Simulation summary

- one Pt atom on free-standing pristine monolayer 1H-MoS2, at 6% biaxial tension: RPBE on r2SCAN+rVV10 geometries (remark: not checked against measurements; assumes that the spin changes freely) through-sheet diffusion barrier from where the atom lands 1.58 eV
- outward hopping of F at the Si termination of NiSi2(111), 5.9 F/nm² adlayer (3 per cell), initial state: weakest-bound atom at its most stable site up to 2.58 Å deep, final state: at its most stable surface site, others adsorbed throughout: rev-vdW-DF2 + harmonic transition-state theory (remark: not checked against measurements; a whole plane shifted sideways, so it may depend on the slab's size; the saddle leads to a state with another adatom moved) log₁₀ k (T = 200 °C, k in s⁻¹) 4.5, log₁₀ k (T = 300 °C, k in s⁻¹) 5.9, log₁₀ k (T = 400 °C, k in s⁻¹) 6.9
- α-quartz SiO2(0001) (9.7 geminal silanols nm⁻²), reaction O-H* + InMe3 → O-InMe2* + CH4 (first ligand exchange), cell cross-section 1.44 nm² parallel to the surface: transition-state theory on r2SCAN+rVV10 (remark: this method missed its lab check on barriers) base-10 logarithm of the per-site rate (s⁻¹, per free site) of barrier crossing from the gas at 1 Torr and 100 °C 3.8, base-10 logarithm of the per-site rate (s⁻¹, per free site) of barrier crossing from the gas at 1 Torr and 200 °C 3.0, base-10 logarithm of the per-site rate (s⁻¹, per free site) of barrier crossing from the gas at 1 Torr and 300 °C 2.5, base-10 logarithm of the per-site rate (s⁻¹, per free site) of barrier crossing from the gas at 1 Torr and 400 °C 2.2, log10 k (s⁻¹) for barrier crossing from the adsorbed state, 100 °C 6.3, log10 k (s⁻¹) for barrier crossing from the adsorbed state, 200 °C 7.6
- monoclinic ZrO2 (space group P2_1/c, monoclinic), manganese substitutional on zirconium (MnZr), spin state with total moment 4 μB for defect charge -1 and 5 μB for defect charge -2: HSE06 (-/2-) level relative to the valence band maximum 2.76 eV, (-/2-) level's depth below the conduction band minimum 2.53 eV
- fluorinated monoclinic HfO2(001) surface with 7.6 bridging F atoms per nm², Mo atom (in F5Mo; bonded to 5 F, and to O of the surface) of reacted MoF6 (split into F5Mo (on Hf and O) and F (on Hf)), surface concentration Γ = 0.95 nm⁻²: r2SCAN ΔSCF on r2SCAN+rVV10 geometries (remark: not checked against measurements; one of several forms of this termination; the surface is metastable, as it has a lower form; other products may be lower; less sure, as electrons probably drifted into a level that the hole pulls down; less sure for a transition metal in a compound) Mo 3d5/2 binding energy shift relative to Mo bonded to 6 F in gas-phase MoF6 -2.68 eV, screening term in ΔEB(Mo 3d5/2) relative to Mo bound to 6 F in MoF6(g) -2.17 eV
- amorphous In-Zn-O with In:Zn = 1:3, O atom (neighbours Zn at 1.92 Å (which has 4 O), Zn at 1.94 Å (4 O), Zn at 1.95 Å (4 O), Zn at 2.19 Å (4 O)), quenched, defect-free, sample ID 6, 1 eV broadening applied, energy calibrant: measured ZnO peak: r2SCAN with half a core hole (remark: such values missed their lab check; a learned potential made the glass) onset energy of the oxygen K-edge NEXAFS spectrum at the 0.25 Mb level 531.69 eV, intensity-weighted mean energy of the O K-edge absorption (528–548 eV) 538.87 eV, O K-edge XAS peak position (1st of 3 peaks) 537.0 eV, position of the 2nd of 3 oxygen K-edge absorption peaks 539.3 eV, O K-edge XANES peak position (peak 3 of 3) 543.5 eV
- P-4m2 GaAlAs2 doped with 1.4×10²¹ cm⁻³ Si (12.5% of the Ga sites), chemically ordered alloy, periodic neutral impurities, r2SCAN lattice of the undoped host, spin-orbit coupling neglected: LAK on r2SCAN geometries (remark: not checked against measurements) theoretical undoped band-gap energy Eg0 1.808 eV
- W (space group Pm-3n, cubic), B at a vacancy trap site, lowest of the inequivalent W sites, B coordinated by 8 W, vacancy formation included, B referenced to α-rhombohedral B: r2SCAN+rVV10 on rescaled r2SCAN geometries (remark: not checked against measurements) solution energy E_sol excluding zero-point energy 2.55 eV
- alpha-quartz GeO2, magnesium substitutional on germanium (MgGe), charge +2, spin 2, about C1 symmetry, nucleus: Ge with 4 O at 1.72 to 1.82 Å, 4.24 Å from the atom with the most spin: PBEsol on HSE06 geometries (remark: a lower, rearranged state exists; the ground state is unsure; another electronic state than HSE06's) ⁷³Ge NQCC (eQV_zz/h) -29.1 MHz, Voronoi spin population of the atom -0.007 electrons
- amorphous In-Zn-O with In:Zn = 2:1, O atom (neighbours In at 2.08 Å (which has 5 O), In at 2.08 Å (5 O), In at 2.18 Å (6 O)), quenched, defect-free, sample ID 4, 1 eV broadening applied, energy calibrant: measured ZnO peak: LAK with a full core hole on r2SCAN geometries (remark: such values missed their lab check; a learned potential made the glass) onset energy of the oxygen K-edge NEXAFS spectrum at the 0.25 Mb level 531.17 eV, intensity-weighted mean energy of the O K-edge absorption (528–548 eV) 538.36 eV, O K-edge XAS peak position (1st of 3 peaks) 532.8 eV, position of the 2nd of 3 oxygen K-edge absorption peaks 537.2 eV, O K-edge XANES peak position (peak 3 of 3) 545.7 eV
- heavily doped InGaZnO4 (R3m) in which 1.4×10²¹ scandium atoms per cm³ replace 11.1% of the zinc atoms, crystal with separate Ga and Zn layers, neutral dopants in a periodic supercell, undoped r2SCAN lattice parameters, without SOC: LAK on r2SCAN geometries (remark: not checked against measurements) electron–dopant scattering potential (rms matrix element × cell volume) for states 0.73 Å⁻¹ apart and 1.51 eV from the band edge 14 eV Å³
- single Au adatom on bare rutile TiO2(110), non-reacted adsorption configuration: PBEsol (remark: the same calculation in r2SCAN+rVV10 missed its lab check; depends on the slab's thickness) energy required to remove the adatom from the surface to vacuum as a free atom 0.82 eV
- gaseous TeO2Br, name: bromodioxotellurium: binary-encounter-Bethe (BEB) theory on G0W0 levels//ωB97X-D3(BJ) (remark: this method missed its lab check) peak electron-impact total ionization cross section (TICS) 11.3 Å²
- BaF2 (space group Fm-3m, cubic), fluorite structure, (001)[110] shear, other stress components relaxed: PBEsol (remark: the same calculation in r2SCAN missed its lab check; in r2SCAN an instability sets in before the peak) theoretical shear strength at the first true-stress peak 4.93 GPa
- the reaction cyclo[CH2CH2CH2CH2CH2CH2CH2CH]* → cyclo[CH2CH2CH2CH2CH2CH2CHCH]* + H* on Pt(111): optB88-vdW//rev-vdW-DF2 (remark: the same calculation in rev-vdW-DF2 missed its lab check) energy barrier for the surface reaction from the adsorbed initial state 0.66 eV
- aqueous reaction C2H10O3Si3 (SMILES C[Si]1(C)O[SiH2]O[SiH2]O1) + H3PO4 → Si(CH3)2(OP(O)(OH)2)(OSiH2OSiH2OH), 1 M in pure H2O, no dissociation, no explicit solvent waters: r2SCAN-D4/SMD//B3LYP-D4 (remark: checked against only a few measurements) ΔG_rxn at 25 °C 0.4 kJ/mol
- AlN, zinc-beryllium pair (ZnAl–BeAl), charge -1, spin 1/2, about Cs symmetry, nucleus: Be with 4 N at 1.80 to 1.84 Å, part of the defect, 1.81 Å from the atom with the most spin: r2SCAN on HSE06 geometries ⁹Be Fermi contact parameter 4.28 MHz, axial component b of the beryllium-9 hyperfine tensor (A∥ = A_iso + 2b) -0.73 MHz, quadrupole interaction constant eQV_zz/h for ⁹Be 0.31 MHz, Voronoi spin population of the atom -0.006 electrons
- (001)-oriented Si with an otherwise Cl-saturated 2×1 surface reconstruction, reaction GeH3SiH3(g) → GeH2SiH3* + H* (dissociative adsorption) at the two atoms of one dimer (bare Si and bare Si), calculated in a cell of 2.36 square nanometers: r2SCAN+rVV10 (remark: so low a frequency is only rough) transition-state ν_imag (lower bound) 141 cm^-1
- InP, phosphorus-magnesium pair (PIn–MgIn), charge 0, spin 1/2, about C1 symmetry, nucleus: P with 1 P at 2.27 Å and 3 In at 2.61 to 2.65 Å, 4.05 Å from the atom with the most spin: r2SCAN on HSE06 geometries (remark: the isotropic part lacks core polarization) isotropic component of the phosphorus-31 hyperfine tensor 126 MHz, ³¹P dipolar HFC A_dip (A∥ = A_iso + 2A_dip) 20.4 MHz
- reaction RhCp(CO)2* + O* → Rh(CO)2* + cyclo[CH(O)CHCHCHCH]* on Rh(211): rev-vdW-DF2 (remark: the barrier may be far too high, as the path may not begin at the reactant's lowest pose) r(Rh···C) of the scissile bond in the transition structure 2.73 Å, transition-state C–O distance for the bond being formed 2.02 Å, ν_imag of the transition state (magnitude, slab frozen) 365 cm^-1, net Bader charge of the adsorbate at the transition state -0.95 e, ZPE correction to Ea,fwd -0.01 eV
- amorphous In-Ga-Zn oxide (In:Ga:Zn = 2:3:1), 13 O atoms (those within 4 Å of the defect) at an O vacancy (charge 0; the missing O was bonded to 2 In and 2 Ga; nearest metals Ga at 1.6 Å, In at 2.0 Å, In at 2.2 Å, Ga at 2.2 Å and Zn at 3.5 Å): r2SCAN (remark: not checked against measurements; a learned potential made the glass) average initial-state O 1s core-level binding energy shift relative to the same atoms in the defect-free structure 0.05 eV
- Zr at the Ir(111)/β-Si3N4(0001) coincidence interface, A = 1.60 nm² per solute, coincidence lattice of 25:3 surface meshes, azimuthal rotation 30°, Si3N4 strained by 3.2% and 3.2%: PBEsol (remark: the same calculation in r2SCAN missed its lab check; an idealized interface, with no sites tried inside the Si3N4; the fracture surfaces are metastable) ΔW_sep per solute atom (Rice-Wang), solute on the Ir fracture surface, negative for embrittlement 1.20 eV
- NiSi (space group Pnma, orthorhombic), pair of substitutional As on the Si site and off-centre substitutional O on the Ni site, MnP prototype, 96-site cell, pair distance d = 2.89 Å vs 2.39 Å between their ideal sites, no host neighbors in common, O 3-fold coordinated by Si: r2SCAN closest O-Si contact 1.74 Å, off-center displacement of O 1.14 Å
- interstitially incorporated Ge in amorphous Ta4N, relaxed from the largest voids, site-averaged: PBEsol on r2SCAN geometries (remark: the same calculation in r2SCAN missed its lab check; a learned potential made the glass; other atoms move most in some hops; single hops understate the barrier to diffusion) smallest single-jump activation barrier 2.05 eV, solution energy at the easiest hop's saddle against bulk Ge 0.87 eV
- NbAl3 (space group I4/mmm, tetragonal), interstitial boron diffusion, highest-energy transition state of (001) in-plane migration, B with 4 Al and 2 Nb neighbors: r2SCAN (remark: rough, from a coarse k-mesh) relaxation volume ΔV_rel 12.2 Å^3
- amorphous In-Ga-O with In:Ga = 2:1, In atom (bonded to 5 O; 2.89 Å from the defect) at an O vacancy (charge +2; the missing O was bonded to 2 In and 1 Ga; nearest metals In at 2.0 Å, In at 2.1 Å, Ga at 2.4 Å, In at 2.9 Å and Ga at 3.4 Å): r2SCAN (remark: such values missed their lab check, which had only other elements; a learned potential made the glass; includes a lasting rearrangement of the glass) ¹¹⁵In NQCC (C_Q) 390 MHz, quadrupole asymmetry parameter η 0.49
- 2H-MoSe2 (space group P63/mmc) with Zr replacing 4.17% of the Mo atoms (6.7×10²⁰ cm⁻³), bulk layered material, ordered neutral dopants, lattice constants fixed at pristine r2SCAN+rVV10 values, SOC neglected: r2SCAN on r2SCAN+rVV10 geometries (remark: not checked against measurements) distance of the Fermi level below the top of the valence band when as many holes are added to the undoped host's rigid bands 0.402 eV, rigid-band density of states at the Fermi level of the undoped host at the same hole concentration 8.7e+21 per eV per cm³
- Cu_Sc at the Al3Sc(111)//Ti(0001) CSL interface, solute coverage 1 atom per 0.87 nm², 1:4 coincidence cell, 0° rotation, Ti strained -1.6% and -1.6%: RPBE (remark: not checked against measurements; an idealized interface, with no sites tried inside the Ti) solute binding energy at the most stable site relative to a substitutional site in bulk Al3Sc, negative if bound -1.03 eV
- 4H-SiC (space group P63mc), Al on Si's site next to a vacancy of C, on the hexagonal site of C and the quasi-cubic site of Si, net spin 1 μB at charge 0 and 0 μB at charge -1: HISS (remark: the spin is unsure; such barriers missed their lab check, and real ones can be far lower) classical barrier to electron trapping by the defect in charge state 0, from configuration-coordinate curves 0.08 eV, Marcus barrier for conduction-band electron capture by the 0 charge state 0.03 eV, Marcus-theory energy barrier to hole capture, initial charge -1 2.11 eV
- CHCHCH adsorbed on Si/Ti-terminated C54-TiSi2(131) (axes a < b < c): r2SCAN+rVV10//rev-vdW-DF2 (remark: the same calculation in rev-vdW-DF2 missed its lab check) formation energy w.r.t. CH4(g) + H2(g) 2.74 eV
- a-InGaZnO (In:Ga:Zn = 10:1:1), O atom (bonded to 1 In, 1 Ga and 1 Zn; to 2 In, 1 Ga and 1 Zn without the defect; 3.60 Å from the defect) at an O vacancy holding one H (charge +1; as H on metal; the missing O was bonded to 2 In and 1 Ga; nearest metals Ga at 2.0 Å, In at 2.3 Å, In at 2.7 Å, Zn at 3.7 Å and Ga at 3.8 Å): LAK on r2SCAN geometries (remark: such values missed their lab check; a learned potential made the glass) oxygen-17 quadrupolar coupling C_Q 4.43 MHz
- Pt(111)/Pca2_1-Hf0.5Zr0.5O2(111)/Pt(111) junction in short circuit, 6 cation planes thick, ordered alloy, fcc Pt strained to fit the film, abrupt single-domain model, polarization counted from cubic fluorite, with Nb in place of all the outermost cations and 1/2 O added for each outermost cation at its top interface: PBEsol on r2SCAN+rVV10 geometries (remark: not checked against measurements; an electrode reconstructed) ΔE (Pup state minus P_down state) 0.08 J m-2